Calculated properties

At the r2SCAN+rVV10 level, MgIn2S4 (magnesium indium sulfide) (I-42m, #121) shows a 298 K rms displacement ⟨u_c²⟩^(1/2) of magnesium atoms of 0.110 angstrom, an rms vibrational amplitude of magnesium in a direction perpendicular to c at 298 K of 0.129 angstrom, a 298 K rms displacement ⟨u_c²⟩^(1/2) of indium atoms of 0.123 angstrom, an rms vibrational amplitude of indium in a direction perpendicular to c at 298 K of 0.107 angstrom, a 298 K rms displacement ⟨u_c²⟩^(1/2) of sulfur atoms of 0.114 angstrom and an rms vibrational amplitude of sulfur in a direction perpendicular to c at 298 K of 0.116 angstrom.

According to r2SCAN, BaSn2 (P-3m1) has a 298 K rms displacement ⟨u_c²⟩^(1/2) of barium atoms of 0.132 angstrom, an rms vibrational amplitude of barium in a direction perpendicular to c at 298 K of 0.119 angstrom, a 298 K rms displacement ⟨u_c²⟩^(1/2) of tin atoms of 0.118 angstrom and an rms vibrational amplitude of tin in a direction perpendicular to c at 298 K of 0.107 angstrom.

At the r2SCAN+rVV10 level, RbAu3Se2 (P-3m1, #164) shows a 298 K rms displacement ⟨u_c²⟩^(1/2) of rubidium atoms of 0.224 angstrom, an rms vibrational amplitude of rubidium in a direction perpendicular to c at 298 K of 0.181 angstrom, a 298 K rms displacement ⟨u_c²⟩^(1/2) of gold atoms of 0.165 angstrom, an rms vibrational amplitude of gold in a direction perpendicular to c at 298 K of 0.171 angstrom, a 298 K rms displacement ⟨u_c²⟩^(1/2) of selenium atoms of 0.147 angstrom and an rms vibrational amplitude of selenium in a direction perpendicular to c at 298 K of 0.166 angstrom.

According to r2SCAN, AgCu2TaS4 (P-42m) has a 298 K rms displacement ⟨u_c²⟩^(1/2) of silver atoms of 0.100 angstrom, an rms vibrational amplitude of silver in a direction perpendicular to c at 298 K of 0.182 angstrom, a 298 K rms displacement ⟨u_c²⟩^(1/2) of copper atoms of 0.146 angstrom, an rms vibrational amplitude of copper in a direction perpendicular to c at 298 K of 0.117 angstrom, a 298 K rms displacement ⟨u_c²⟩^(1/2) of tantalum atoms of 0.091 angstrom and an rms vibrational amplitude of tantalum in a direction perpendicular to c at 298 K of 0.083 angstrom.